First-principles data

tetragonal AgAuBr₆Cs₂ (I4/mmm) was studied in r2SCAN+rVV10, where its density ρ equals 5.31 g/cm3, its energy above the lowest-energy combination of other phases equals -11 meV per atom and its atomization energy per atom equals 2.82 eV per atom.

Within r²SCAN, Ba5Ca3Nb9O26F (Cm) (no spin) is found to have a density ρ of 5.70 g/cm3, an atomization energy per atom of 6.49 eV per atom and a N(EF) of 0.127 per eV per atom.

When I3Sc (R-3) is measured, the density is 4.65 g/cm³ and the cohesive energy is 3.23 eV per atom (heats of formation). Within r2SCAN+rVV10, rhombohedral I₃Sc (R3̄) is found to have a density ρ of 4.66 g/cm3 and an atomization energy per atom of 3.58 eV per atom.

YInTeO6 (P321) was studied in r²SCAN, where its density ρ equals 6.04 g/cm3, its energy above the lowest-energy combination of other phases equals -14 meV per atom and its atomization energy per atom equals 5.07 eV per atom.

Within r2SCAN+D4, CdGeP2S6 (R3) is found to have a density ρ of 3.21 g/cm3.

hexagonal Mg₃Pt (P6₃/mmc) was studied in r²SCAN, where its density ρ equals 5.87 g/cm3 and its N(EF) equals 0.44 per eV per atom.

Within r²SCAN, orthorhombic N₂NaNi₂Sr (Pmmm) is found to have a density ρ of 4.43 g/cm3, an energy above the lowest-energy combination of other phases of 44 meV per atom, an atomization energy per atom of 3.97 eV per atom and a N(EF) of 0.34 per eV per atom.

Experiment gives BiTaO4 (phase not stated) a density of 9.149 g/cm³ (from XRD lattice parameters). BiTaO4 (C2/c) was studied in r²SCAN, where its density ρ equals 9.53 g/cm3, its energy above the lowest-energy combination of other phases equals 40 meV per atom and its atomization energy per atom equals 5.99 eV per atom.

Sr2CdZnO4 (Cm) was studied in r²SCAN, where its density ρ equals 6.02 g/cm3 and its atomization energy per atom equals 4.39 eV per atom.

Within r2SCAN+rVV10, hexagonal LiZn₂ (P6₃/mmc) is found to have a density ρ of 5.46 g/cm3, an energy above the lowest-energy combination of other phases of 100 meV per atom, an atomization energy per atom of 1.74 eV per atom and a N(EF) of 0.27 per eV per atom.

Experiment gives BrCu (F-43m) a density of 5.05 g/cm³ and a cohesive energy of 2.923 eV per atom (298 K). zinc blende BrCu was studied in r2SCAN+rVV10, where its density ρ equals 5.38 g/cm3 and its atomization energy per atom equals 3.11 eV per atom.

Within r2SCAN+U, 2H-BaNiO₃ (P6₃/mmc) is found to have a density ρ of 6.13 g/cm3 and an energy above the lowest-energy combination of other phases of -70 meV per atom.

Experimentally, La2Si2O7 (monoclinic, P21/c) has a density of 4.85 g/cm³. Within r²SCAN, La2Si2O7 (C2/m) is found to have a density ρ of 4.58 g/cm3, an energy above the lowest-energy combination of other phases of 62 meV per atom and an atomization energy per atom of 6.80 eV per atom.

Y2CrO6 (C2/c) was studied in r²SCAN, where its density ρ equals 4.90 g/cm3, its energy above the lowest-energy combination of other phases equals -6 meV per atom and its atomization energy per atom equals 6.20 eV per atom.

SrGaSiH (P3m1) was studied in r2SCAN+rVV10, where its density ρ equals 4.19 g/cm3, its energy above the lowest-energy combination of other phases equals -22 meV per atom and its atomization energy per atom equals 3.56 eV per atom.

Within r²SCAN, cubic LiTl₂Y (Fm3̄m) is found to have a density ρ of 8.63 g/cm3, an energy above the lowest-energy combination of other phases of 3 meV per atom, an atomization energy per atom of 2.85 eV per atom and a N(EF) of 0.27 per eV per atom.

Within r²SCAN, orthorhombic AsKMoO₆ (Fddd) is found to have a density ρ of 3.54 g/cm3, an energy above the lowest-energy combination of other phases of 17 meV per atom and an atomization energy per atom of 4.77 eV per atom.

cubic CaH₆KRh (F4̄3m) was studied in r²SCAN, where its density ρ equals 2.95 g/cm3, its energy above the lowest-energy combination of other phases equals -10 meV per atom and its atomization energy per atom equals 3.02 eV per atom.

Within r²SCAN, trigonal C₂LiSi (P3̄m1) is found to have a density ρ of 1.62 g/cm3, an energy above the lowest-energy combination of other phases of 428 meV per atom and an atomization energy per atom of 5.14 eV per atom.

Within r2SCAN+rVV10, triclinic Mn₃NbO₆ (P1) is found to have a density ρ of 5.36 g/cm3 and an atomization energy per atom of 5.78 eV per atom.

Within r²SCAN, hexagonal BaCdTe₂ (P6₃mc) is found to have a density ρ of 5.18 g/cm3, an energy above the lowest-energy combination of other phases of 154 meV per atom and an atomization energy per atom of 3.10 eV per atom.

cubic Ag₂HgTh (Fm3̄m) was studied in GGA-PBEsol, where its density ρ equals 12.44 g/cm3 and its N(EF) equals 0.42 per eV per atom.

Experimentally, BaI2 (Pnma) has a cohesive energy of 244.8 kcal/mol (298 K). Experimentally, BaI2 (orthorhombic, Pnma) has a density of 5.15 g/cm³ (298 K). Fe2P-type BaI₂ was studied in r²SCAN, where its density ρ equals 5.07 g/cm3, its energy above the lowest-energy combination of other phases equals -292 meV per atom and its atomization energy per atom equals 3.60 eV per atom.

hexagonal NaPd₂Zn₃ (P6/mmm) was studied in r²SCAN, where its density ρ equals 7.01 g/cm3, its energy above the lowest-energy combination of other phases equals 17 meV per atom, its atomization energy per atom equals 2.69 eV per atom and its N(EF) equals 0.22 per eV per atom.